First-principles data

PET-MAD-S 1.6 (machine-learned potential) predicts that BaAg2AlSe4 in I-42m has a formation energy of -1.01 eV per atom.
PBEsol gives Ni2Ru4Lu5La in I4/mmm a formation energy of -0.35 eV per atom.
PBEsol predicts that GaAl4Sb5 in I-4 has a formation energy of -0.11 eV per atom.
PET-OMat-S (machine-learned potential) predicts that Pd2Pt2Ba2Sb3 in I-4m2 has a formation energy of -0.74 eV per atom.
r2SCAN gives Pt4Ti2HfSb4 in Aem2 a formation energy of -0.92 eV per atom.
r2SCAN gives La2Pt4GaAl3 in P-4m2 a formation energy of -1.17 eV per atom.
LDA predicts that Pb5SnS5Te in P3m1 (remark: doubtful: it includes the strain energy of another functional's geometry) has a formation energy of -0.47 eV per atom.
PET-OMAD-S (machine-learned potential) gives Nb4Ta2As3Sb3 in Cm a formation energy of -0.41 eV per atom.
OFR2 gives MoNb2Se4Te2 in P3m1 (remark: doubtful: it includes the strain energy of another functional's geometry) a formation energy of -0.72 eV per atom.
RPA@r²SCAN gives LiO2 in P42/mnm a formation energy of -0.77 eV per atom.
r²SCAN+rVV10 predicts that B2 RuV in Pm-3m has a formation energy of -0.27 eV per atom.
MACE-MPA-0 (machine-learned potential) predicts that W2N3Br3 in Pm (remark: doubtful: it includes the strain energy of another functional's geometry) has a formation energy of -0.21 eV per atom.
HSE06 gives GaAlCu2Co2Ru2 in P4mm (remark: doubtful: it includes the strain energy of another functional's geometry) a formation energy of -0.06 eV per atom.
GAM gives GaInHf4 in Cmmm a formation energy of -0.25 eV per atom.
WC predicts that SnPb3Se3Te in Amm2 has a formation energy of -0.52 eV per atom.
OFR2 predicts that MoV2S4Se2 in P3m1 (remark: doubtful: it includes the strain energy of another functional's geometry) has a formation energy of -0.92 eV per atom.